DFT results

When the (010) face of ZrS₂ (zirconium disulphide) (space group P2₁/c, monoclinic) (6.3 Å film) is calculated with PBE0@PBE, the calculated energy gap is 2.5 eV. As measured, bulk ZrS2 (C6, P-3m1) has a band gap of 1.68 eV (indirect).
When LaYO3 (space group P3m1) is calculated with PBEsol, the average volume per atom is 15 Å³/atom.